First-principles data

| Formula | Symmetry | System | Functional | Remark | Result |
|---|---|---|---|---|---|
| aqueous conversion of [Ce(C6H5O7)(OH)(H2O)4] (square antiprismatic, singlet, ligand bound by 1 alcohol O and 2 carboxyl O, protonated at carboxyl O) to [Ce(C6H5O7)(OH)(H2O)2] (octahedral, singlet, ligand bound by 1 alcohol O and 2 carboxyl O, protonated at carboxyl O) | - | balanced by liquid water; ligand, in any protonation state: citrate | r2SCAN-D4/SMD//B3LYP-D4 with no outer waters | not checked against measurements | standard Gibbs free energy change at 25 °C 14.4 kJ mol⁻¹ |
| initially bare W(110), then modified (added O: 1.2 per nm²) | - | recoil ejection of W from the surface, kick along the outward normal to the W atom, which has 10 W-W and 1 W-O bonds to the surface and lies 1.16 Å below the highest atom, 0.85 nm² cell at 0 K, one trajectory after a recoil of 11.45 eV | r2SCAN molecular dynamics | - | m(W) within the atomic spheres at t = 159.25 fs 4.35 μ_B; m(W) within the atomic spheres at t = 207.25 fs 4.49 μ_B; m(W) within the atomic spheres at t = 261.25 fs 4.53 μ_B |
| amorphous oxide of Ga and Zn in the atomic ratio 1:2 | - | Zn atom (neighbours O at 1.89, 1.90 and 1.99 Å; nearest metal Ga at 3.02 Å; 4.55 Å from the defect) at an O vacancy with one H 2.1 Å away (charge 0; as H on metal; the missing O was bonded to 1 Ga and 3 Zn; the metals nearest to the vacant site are Ga at 1.7 Å, Zn at 2.1 Å, Zn at 2.4 Å, Zn at 2.4 Å and Zn at 3.3 Å) | HSE06 on r2SCAN geometries | a learned potential made the glass; it may ionize in a larger cell; this form is never the stable one in HSE06 | local s spin magnetization inside the PAW sphere 0.006 electrons; p-projected spin density integrated over the atomic PAW sphere 0.002 electrons; d contribution to the atomic spin moment inside the PAW sphere 0.000 electrons |
| scandium mononitride (ScN) | Fm$\bar{3}$m, No. 225 | decohesion between adjacent (110) planes, cut between atomic planes 1.59 Å apart, with Sc and N outermost on both sides | r²SCAN | - | rigid decohesion energy at an opening of 0.15 Å 0.170 J/m²; rigid decohesion energy at an opening of 0.3 Å 0.594 J/m²; rigid decohesion energy at an opening of 0.45 Å 1.158 J/m²; rigid decohesion energy at an opening of 0.6 Å 1.781 J/m²; rigid decohesion energy at an opening of 0.8 Å 2.605 J/m²; rigid decohesion energy at an opening of 1.05 Å 3.536 J/m² |
| β-gallia | - | Ca$_\text{Ga}$–H$_\text{i}$, on the Ga site with 6 O neighbours at a mean 2.00 Å, net spin 1 μB at charge +1 and 0 μB at charge 0 | HSE06 | such energies were too low in their lab check | E$_{em}$^vert (e⁻ capture, initial q = +1) 2.41 eV |
| gas-phase protolysis Ni(CH2CHCH2)Cp + HN(CH3)2 → Ni(N(CH3)2)Cp + CH3CHCH2 | - | - | transition-state theory with Eckart tunneling on PBE0-D3(BJ)//ωB97X-D3(BJ) | the same calculation in ωB97M-V missed its lab check on rates; needs a change of spin, so may be far slower | common logarithm of the limiting high-pressure second-order rate constant in cm³/(molecule·s) at 100 °C via the triplet pathway -23.0; common logarithm of the limiting high-pressure second-order rate constant in cm³/(molecule·s) at 200 °C via the triplet pathway -21.1; common logarithm of the limiting high-pressure second-order rate constant in cm³/(molecule·s) at 300 °C via the triplet pathway -19.7; common logarithm of the limiting high-pressure second-order rate constant in cm³/(molecule·s) at 400 °C via the triplet pathway -18.8 |
| surface obtained by adding 6.1 O atoms per nm² to bare Cu(111) | - | recoil ejection of O from the surface, kick along the outward normal to the O atom, which has 3 O-Cu bonds to the surface and is outermost, 0.66 nm² cell at 0 K | PBEsol on r2SCAN geometries | the same calculation in r2SCAN missed its lab check on differences between elements' cohesive energies | energy cost of removing a neutral oxygen atom with all atomic positions fixed 5.06 eV |
| hydroxylated monoclinic ZrO2(001), with 7.5 bridging OH per nm² | - | N atom (in C6H18HfN3; bonded to 2 C and Hf; one of 2 alike) of the adsorbed product of the step O-H* + Hf(NMe2)4 → O-Hf(NMe2)3* + HNMe2, coverage 0.93 per nm² | PBEsol ΔSCF on r2SCAN+rVV10 geometries | not checked against measurements; the product may have lower forms | N 1s ΔBE (ref.: N bound to 2 C and 1 Hf in gaseous Hf[N(CH3)2]4) -0.68 eV |